DFT results

formula	symmetry	system	method	remark	result
GeSnS₂Se₂	P3m1	-	PBE+D3(BJ)	-	V/N 22 Å³ per atom
GaAl₂	C2/c	at 12 GPa	RPBE	-	density of states within about 0.2 eV of the Fermi energy 0.354 states/eV per atom
Lu2S3	R-3c	+2% uniaxial strain along [11-20], other dimensions held	SevenNet-0 (machine-learned potential)	-	strain energy 3.167 meV/atom; uniaxial tensile stress (negative in compression) 2.119 GPa
W3S5Se	-	sheet, +2.25% uniaxial strain along a shortest lattice vector	GLLB-SC	-	electron effective mass m* 0.29 mₑ
Hf₂TiO₆	P3̄m1	-	PBEsol	-	ΔHf -3.4 eV atom⁻¹
Li2TaNbO6	R-3	+2.4% uniaxial strain along [1-100], other dimensions held	PBE	-	strain energy 4.554 meV/atom; uniaxial tensile stress (negative in compression) 5.979 GPa
HfTi₂N₃	Immm	-1.2% uniaxial strain along [100]	PBE	-	longest Ti bond length in the first coordination shell 2.204 Å; average transverse strain 0.289 %
boron thiophosphate (BPS₄)	I222	-	PBEsol+D3(BJ)	doubtful: it relaxed to a cell whose proportions differ from the given one's by over 8%; without LO-TO splitting	ω_max(Γ) 737 1/cm
SrFe₂P₂	I4/mmm	-	SevenNet-0 (machine-learned potential)	-	V/N 17 Å³ per atom
Ni2IrCuAl2	P-4m2	-	PBE	-	computed VBM–CBM gap 0.0 eV
B₂NP	P6̄m2	-	LDA	-	V/N 12 Å³ per atom
Ba₂RuTaO₆	Fm3̄m	-	RPBE	doubtful: it includes the strain energy of another functional's geometry	ΔHf -2.3 eV atom⁻¹